Calculated properties

According to DFT-r2SCAN, neutral antisite Zn on the Ca sublattice (ZnCa) in Ca2Zn6Si3 (P31m) (supercell of 33 atoms) (remark: doubtful: the cell's symmetry or starting geometry may have kept it from a lower structure) has a DOS near EF (about ±0.4 eV) of 0.232 states/eV per atom.

At the DFT (LDA) level, a Pb substitutional on Ag (PbAg) in Mg13Ag2 (P-1) (1/6 substitution) (remark: doubtful) shows a DOS near EF (about ±0.4 eV) of 0.366 states/eV per atom.

According to r2SCAN-L, L12 Fe3Ga has a DOS near EF (about ±0.4 eV) of 0.526 states/eV per atom, a spin polarization ratio near the Fermi energy of -40.10 % and a largest local spin magnetic moment μ_spin of 2.436 μB. When Fe3Ga (Fm-3m) is measured, the ordered moment is 1.5 μB (for Fe, 298 K, site A).

According to DFT-HSE06, Mg12RhIn3 (P4/mmm) has a DOS near EF (about ±0.4 eV) of 0.345 states/eV per atom.